compound & space group & case & theory & remark & electron work function [eV] \\
\hline
SrCa2Mg2Ga2 & R-3m & (11-20) surface, 12.1 Å film & DFT (r2SCAN) & - & 3.4 \\
PdNi5 & P-6m2 & (11-20) surface, 5.1 Å film & HISS & - & 4.4 \\
Mg$_2$In$_3$(10-11) slab & R-3m, No. 166 & slab thickness = 11.5 Å & DFT (PBEsol) & - & 3.8 \\
Ir$_2$AuZn$_3$(110) slab & P4/mmm, No. 123 & slab thickness = 8.7 Å & HISS & - & 5.0 \\
Sc$_2$Ni$_2$Zn(010) slab & Immm, No. 71 & slab thickness = 5.1 Å & hybrid DFT (HSE06) & - & 3.5 \\
YNi$_2$Zn$_4$ & - & (100) slab, film thickness ~10 Å, plane indexed on the ordered lattice, Mg replacing the outermost Zn atoms & mBEEF & - & 3.8 \\
CaPtAl(10-10) slab & P-62m, No. 189 & slab thickness = 5.9 Å & vdW-DF-C09 & doubtful & 2.3 \\
Rh$_3$Cu(100) slab & I4/mmm, No. 139 & slab thickness = 5.6 Å & DFT (r2SCAN) & - & 4.9 \\
V$_2$Ru$_2$Ga(001) slab & Cmcm, No. 63 & slab thickness = 8.3 Å & r²SCAN+SOC & - & 4.8 \\
TaRh$_2$(101) slab & I4$_1$/amd, No. 141 & slab thickness = 7.6 Å & DFT (PBEsol) & - & 4.4 \\
Heusler Rh$_2$CuSn(110) slab & - & slab thickness = 4.3 Å & DFT (PBEsol) & - & 4.8 \\
TiVMoPt & F-43m & (110) surface, 8.7 Å film & DFT (PBEsol) & - & 4.7 \\